At the r2SCAN level, Sc2CuSb (scandium copper antimonide) (Amm2, no. 38) shows an imaginary part of the dielectric constant due to interband transitions at 3 eV of 11 and an imaginary part of the dielectric constant due to interband transitions at 5 eV of 11.
At the r2SCAN level, SrAl3Ge3 (strontium aluminum germanide) (R-3, no. 148) shows an imaginary part of the dielectric constant due to interband transitions at 0.5 eV of 15, an imaginary part of the dielectric constant due to interband transitions at 0.75 eV of 12, an imaginary part of the dielectric constant due to interband transitions at 1 eV of 11, an imaginary part of the dielectric constant due to interband transitions at 1.25 eV of 11, an imaginary part of the dielectric constant due to interband transitions at 1.5 eV of 7.5 and an imaginary part of the dielectric constant due to interband transitions at 2 eV of 4.0.
According to r2SCAN, SrRhGa3 (P63/mmc) has an imaginary part of the dielectric constant due to interband transitions at 0.5 eV of 54, an imaginary part of the dielectric constant due to interband transitions at 0.75 eV of 41, an imaginary part of the dielectric constant due to interband transitions at 1 eV of 26, an imaginary part of the dielectric constant due to interband transitions at 1.25 eV of 20, an imaginary part of the dielectric constant due to interband transitions at 1.5 eV of 18 and an imaginary part of the dielectric constant due to interband transitions at 2 eV of 14.
According to r2SCAN, the Zr-Rh-Ga compound ZrRhGa (P-62m, no. 189) has an imaginary part of the dielectric constant due to interband transitions at 0.5 eV of 69, an imaginary part of the dielectric constant due to interband transitions at 0.75 eV of 35, an imaginary part of the dielectric constant due to interband transitions at 1 eV of 26, an imaginary part of the dielectric constant due to interband transitions at 1.25 eV of 16, an imaginary part of the dielectric constant due to interband transitions at 1.5 eV of 12 and an imaginary part of the dielectric constant due to interband transitions at 2 eV of 22.
According to r2SCAN, Y3Mg3IrZn2 (P-62m) has an imaginary part of the dielectric constant due to interband transitions at 3 eV of 9.5 and an imaginary part of the dielectric constant due to interband transitions at 5 eV of 6.6.
According to r2SCAN, the Mn-Ni-Cu compound MnNiCu2 (P4/mmm, no. 123) has an imaginary part of the dielectric constant due to interband transitions at 3 eV of 11 and an imaginary part of the dielectric constant due to interband transitions at 5 eV of 7.2.
According to r2SCAN, the Y-Sc-In compound Y4ScIn2 (R-3m, no. 166) has an imaginary part of the dielectric constant due to interband transitions at 0.5 eV of 37, an imaginary part of the dielectric constant due to interband transitions at 0.75 eV of 32, an imaginary part of the dielectric constant due to interband transitions at 1 eV of 23, an imaginary part of the dielectric constant due to interband transitions at 1.25 eV of 23, an imaginary part of the dielectric constant due to interband transitions at 1.5 eV of 21 and an imaginary part of the dielectric constant due to interband transitions at 2 eV of 17.
At the r2SCAN level, the Rb-Mg-Tl compound Rb2Mg5Tl3 (I4/mmm, no. 139) shows an imaginary part of the dielectric constant due to interband transitions at 3 eV of 13 and an imaginary part of the dielectric constant due to interband transitions at 5 eV of 1.0.
At the r2SCAN level, the La-Pd-Au compound La3Pd2Au4 (C2/m, no. 12) shows an imaginary part of the dielectric constant due to interband transitions at 3 eV of 10 and an imaginary part of the dielectric constant due to interband transitions at 5 eV of 7.5.
According to r2SCAN, the Hf-Ga compound HfGa3 (Pm-3m, no. 221) has an imaginary part of the dielectric constant due to interband transitions at 0.5 eV of 73, an imaginary part of the dielectric constant due to interband transitions at 0.75 eV of 55, an imaginary part of the dielectric constant due to interband transitions at 1 eV of 38, an imaginary part of the dielectric constant due to interband transitions at 1.25 eV of 28, an imaginary part of the dielectric constant due to interband transitions at 1.5 eV of 20 and an imaginary part of the dielectric constant due to interband transitions at 2 eV of 14.
At the r2SCAN level, Hf2Zn3Al (P63/mmc) shows an imaginary part of the dielectric constant due to interband transitions at 0.5 eV of 57, an imaginary part of the dielectric constant due to interband transitions at 0.75 eV of 52, an imaginary part of the dielectric constant due to interband transitions at 1 eV of 35, an imaginary part of the dielectric constant due to interband transitions at 1.25 eV of 27, an imaginary part of the dielectric constant due to interband transitions at 1.5 eV of 24 and an imaginary part of the dielectric constant due to interband transitions at 2 eV of 18.
According to r2SCAN, Li6Ir2Ge (R-3m) has an imaginary part of the dielectric constant due to interband transitions at 0.5 eV of 15, an imaginary part of the dielectric constant due to interband transitions at 0.75 eV of 10, an imaginary part of the dielectric constant due to interband transitions at 1 eV of 9.0, an imaginary part of the dielectric constant due to interband transitions at 1.25 eV of 15, an imaginary part of the dielectric constant due to interband transitions at 1.5 eV of 18 and an imaginary part of the dielectric constant due to interband transitions at 2 eV of 19.
At the r2SCAN level, Hf4GaGe (hafnium gallium germanide) (I422, no. 97) shows an imaginary part of the dielectric constant due to interband transitions at 3 eV of 16 and an imaginary part of the dielectric constant due to interband transitions at 5 eV of 8.0.
At the r2SCAN level, the Mg-In-Ga compound Mg6InGa6 (Immm, no. 71) shows an imaginary part of the dielectric constant due to interband transitions at 3 eV of 7.7 and an imaginary part of the dielectric constant due to interband transitions at 5 eV of 1.6.
According to r2SCAN, Ca2MgNi3As4 (calcium magnesium nickel arsenide) (P-4m2, no. 115) has an imaginary part of the dielectric constant due to interband transitions at 0.5 eV of 60, an imaginary part of the dielectric constant due to interband transitions at 0.75 eV of 45, an imaginary part of the dielectric constant due to interband transitions at 1 eV of 24, an imaginary part of the dielectric constant due to interband transitions at 1.25 eV of 14, an imaginary part of the dielectric constant due to interband transitions at 1.5 eV of 10 and an imaginary part of the dielectric constant due to interband transitions at 2 eV of 4.3.
At the r2SCAN level, CuCoS4 (copper cobalt sulfide) (P2/m, no. 10) shows an imaginary part of the dielectric constant due to interband transitions at 0.5 eV of 25, an imaginary part of the dielectric constant due to interband transitions at 0.75 eV of 18, an imaginary part of the dielectric constant due to interband transitions at 1 eV of 13, an imaginary part of the dielectric constant due to interband transitions at 1.25 eV of 8.9, an imaginary part of the dielectric constant due to interband transitions at 1.5 eV of 4.9 and an imaginary part of the dielectric constant due to interband transitions at 2 eV of 4.2.
At the r2SCAN level, Ca4Pd3Si (calcium palladium silicide) (Pmm2, no. 25) shows an imaginary part of the dielectric constant due to interband transitions at 0.5 eV of 44, an imaginary part of the dielectric constant due to interband transitions at 0.75 eV of 38, an imaginary part of the dielectric constant due to interband transitions at 1 eV of 25, an imaginary part of the dielectric constant due to interband transitions at 1.25 eV of 21, an imaginary part of the dielectric constant due to interband transitions at 1.5 eV of 18 and an imaginary part of the dielectric constant due to interband transitions at 2 eV of 12.
According to r2SCAN+rVV10, Ca2As (I4/mmm) has an imaginary part of the dielectric constant due to interband transitions at 3 eV of 8.4 and an imaginary part of the dielectric constant due to interband transitions at 5 eV of 7.5.
At the r2SCAN level, Ca3Cu2Zn2Si4 (calcium copper zinc silicide) (Immm, no. 71) shows an imaginary part of the dielectric constant due to interband transitions at 3 eV of 13 and an imaginary part of the dielectric constant due to interband transitions at 5 eV of 9.3.
According to r2SCAN, Pd2AuSe3 (P-3m1) has an imaginary part of the dielectric constant due to interband transitions at 3 eV of 11 and an imaginary part of the dielectric constant due to interband transitions at 5 eV of 4.5.
According to r2SCAN, NdRu2Si2 (I4/mmm) has an imaginary part of the dielectric constant due to interband transitions at 0.5 eV of 36, an imaginary part of the dielectric constant due to interband transitions at 0.75 eV of 29, an imaginary part of the dielectric constant due to interband transitions at 1 eV of 15, an imaginary part of the dielectric constant due to interband transitions at 1.25 eV of 13, an imaginary part of the dielectric constant due to interband transitions at 1.5 eV of 10 and an imaginary part of the dielectric constant due to interband transitions at 2 eV of 16.
According to r2SCAN+rVV10, MgIn5Se8 (magnesium indium selenide) (F-43m, no. 216) has an imaginary part of the dielectric constant due to interband transitions at 0.5 eV of 7.0, an imaginary part of the dielectric constant due to interband transitions at 0.75 eV of 0.19, an imaginary part of the dielectric constant due to interband transitions at 1 eV of 0.19, an imaginary part of the dielectric constant due to interband transitions at 1.25 eV of 0.16, an imaginary part of the dielectric constant due to interband transitions at 1.5 eV of 0.17 and an imaginary part of the dielectric constant due to interband transitions at 2 eV of 0.15.
According to r2SCAN, the Ca-Pd-Al compound CaPdAl4 (Cmcm, no. 63) has an imaginary part of the dielectric constant due to interband transitions at 3 eV of 14 and an imaginary part of the dielectric constant due to interband transitions at 5 eV of 5.3.
According to r2SCAN, the Ti-Mo compound Ti2Mo (Pnma, no. 62) has an imaginary part of the dielectric constant due to interband transitions at 3 eV of 24 and an imaginary part of the dielectric constant due to interband transitions at 5 eV of 9.2.